According to r2SCAN, IrCs₂OCl₅(001) surface (Cmcm, No. 63) (d_slab = 8.6 Å) has an electron affinity (EA) of 5.1 eV.

At the r2SCAN level, the Oᵢ⁰ defect in VY₂AsO₈ (I4̄m2, No. 119) (36-atom supercell, referenced to the pure elements) shows a ΔEf of 1.4 eV.

At the PBEsol+DMFT level, NiY₂F₈(110) surface (C2/m, No. 12) (d_slab = 16.5 Å) shows a max. long-lived d moment (PM state) of 1.929 Bohr magnetons and a largest unscreened (instantaneous) d-shell local moment of 1.947 Bohr magnetons.

According to PBEsol, NbNiO₄ (C2/m, No. 12) has a mean atomic volume of 12 A^3/atom.

At the r2SCAN level, the (110) surface of ZrCoNiZn (F-43m) (6.3 Å film) shows a WF of 4.2 eV.

At the r²SCAN+SOC level, P substituting for B in AlB2-type CrB2 (P6/mmm) (25% P) shows a mean density of states in a window of roughly ±0.4 eV centred on EF of 0.365 states/eV per atom, a total magnetic moment per cell of 3.9 Bohr magnetons, a maximum local spin moment of 2.248 Bohr magnetons and a magnitude of the largest atomic orbital magnetic moment of 0.003 Bohr magnetons.

According to DD-RSH-CAM, Cu2ZnSnS4 (I-4) has a calculated largest eigenvalue gap in the neighborhood of the Fermi level of 1.666 eV and a calculated gap between the highest occupied and lowest unoccupied levels of 1.666 eV.

At the PBEsol level, the Ir_In defect in rocksalt indium arsenide (substituted fraction x = 1/16) shows a mean density of states in a window of roughly ±0.4 eV centred on EF of 0.490 states/eV per atom.

According to WC, lead dioxide(100) surface (Pnma, No. 62) (d_slab = 12.2 Å) has an E_surf of 0.6 J/m2.

At the LDA level, GaNiTlF₆ (P312, No. 149) shows a maximum local spin moment of 1.657 Bohr magnetons.

At the LDA level, Cu₂MnMgS₄(100) surface (I4̄2m, No. 121) (d_slab = 5.3 Å) shows a WF of 5.1 eV.

At the PET-MAD-S 1.6+D3(BJ) (machine-learned potential) level, ZrSnSe4 (Cmc21) shows a bulk modulus B0 of 24 GPa.